Task: estimate the PET-MAD-S 1.6 (machine-learned potential) result for L21 TiAlRu2.
Answer: isotropic aggregate VP 6.222 km/s, polycrystalline transverse sound velocity 3.429 km/s and θD from the mean sound velocity 473.6 K